formula; space group; case; theory; remark; result
Ac2MgSiAs; P4/nmm; (111) surface; DFT-r2SCAN; -; work function Φ 3.13 eV
CaPb2I6; #166; (0001) facet; rev-vdW-DF2; -; VBM depth below vacuum 6.45 eV
rubidium tetrachlorocadmate; #139; -; r2SCAN+rVV10; -; calculated smallest direct band-gap energy Eg,dir 4.28 eV
Ni2ZnGe2; P-3m1; -; DFT-r2SCAN; -; "D_calc 7.95 g/cc; signed distance to the hull of all other phases (positive above) 26 meV atom⁻¹; atomization energy per atom 3.91 eV atom⁻¹; electronic density of states at the Fermi level N(EF) 0.23 per eV per atom"
MoSeBr; #216; -; HSE06+D3; -; average volume per atom 20.7 Å3/atom
NiBe4Al; #186; -; DFT-r2SCAN; -; calculated band gap 0.00 eV
Cd PKA in InP (ε = +1.5%); -; -; DFT-PBEsol; -; "Frenkel-pair formation energy EFP 3.52 eV; defect-pair relaxation volume -4.41 Å3"
HfO2: monoclinic HfO2 with 1 F, 3 O and 1 Si added, and 1 Hf removed, in charge state −1, structure a9b1e9; -; -; PBEsol; -; energy relative to the starting structure -0.05 eV
HfSiS; #129; face: (0 0 1); DFT-r2SCAN; -; "Wulff-shape surface energy Σγ_hkl A_hkl/ΣA_hkl 0.76 J m-2; surface area fraction of the dominant form on the equilibrium crystal shape 63 %; flatness of the equilibrium crystal shape 3.67; Wulff shape elongation 1; sphericity of the equilibrium crystal shape 0.71; formation energy of a 5-nanometer particle -1.128 eV atom⁻¹"
α-LiNH2; I-4; -; DFT-r2SCAN; -; magnetic moment per atom 0.00 μ_B/atom
NaTmF4; I41/amd; -; DFT-r2SCAN; -; heat of formation -4.04 eV atom⁻¹
Nd3CuAl5; #51; H_i defect; DFT-r2SCAN; 4f moments left out; "binding energy for single-H insertion 0.72 eV; effective volume of one added hydrogen atom 0.3 Å3; change in total magnetic moment of the cell on adding one H atom 0.00 Bohr magnetons"